First-principles data

CaLa$_{2}$YRh in P4/mmm, #123 was studied in DFT (r2SCAN), where its C$_{11}$ equals 70.7 GPa, its C$_{12}$ equals 27.5 GPa, its C$_{13}$ equals 31.6 GPa, its C$_{33}$ equals 62.3 GPa, its C$_{44}$ equals 14.6 GPa and its C$_{66}$ equals 13.0 GPa.
Within r2SCAN+U, VS$_{3}$O$_{9}$ in Cc, #9 is found to have a C$_{11}$ of 58.0 GPa, a C$_{12}$ of 39.8 GPa, a C$_{13}$ of 21.1 GPa, a C$_{22}$ of 72.4 GPa, a C$_{23}$ of 40.5 GPa and a C$_{33}$ of 31.9 GPa.
Within r2SCAN+rVV10, Rb2Sb2Se3S in P1 is found to have a C$_{24}$ of -1.6 GPa, a C$_{25}$ of 0.4 GPa, a C$_{26}$ of 1.3 GPa, a C$_{34}$ of -6.7 GPa, a C$_{35}$ of -1.0 GPa and a C$_{36}$ of 2.6 GPa.
Within DFT (r2SCAN), Er2CdGe2 in P4/mbm is found to have a C$_{11}$ of 128 GPa, a C$_{12}$ of 59.3 GPa, a C$_{13}$ of 61.4 GPa, a C$_{33}$ of 143 GPa, a C$_{44}$ of 77.1 GPa and a C$_{66}$ of 61.7 GPa.
Within DFT (r2SCAN), ScZr$_{2}$InB in P4/mmm, #123 is found to have a C$_{11}$ of 257 GPa, a C$_{12}$ of 38.9 GPa, a C$_{13}$ of 38.0 GPa, a C$_{33}$ of 223 GPa, a C$_{44}$ of 73.1 GPa and a C$_{66}$ of 71.5 GPa.
Within r2SCAN+rVV10, AgTeSe4 in P2/c is found to have a C$_{46}$ of 1.8 GPa.
Within DFT (r2SCAN), Li$_{2}$AcRhH$_{8}$ in P$\bar{3}$m1, #164 is found to have a C$_{11}$ of 102 GPa, a C$_{12}$ of 24.2 GPa, a C$_{13}$ of 17.3 GPa, a C$_{33}$ of 152 GPa, a C$_{44}$ of 27.8 GPa and a C$_{14}$ of -0.4 GPa.
BaSb$_{2}$Se$_{4}$ in P2$_{1}$/c, #14 was studied in r2SCAN+rVV10, where its C$_{44}$ equals 18.0 GPa, its C$_{55}$ equals 22.2 GPa, its C$_{66}$ equals 14.6 GPa, its C$_{15}$ equals 1.5 GPa, its C$_{25}$ equals 1.8 GPa and its C$_{35}$ equals 2.3 GPa.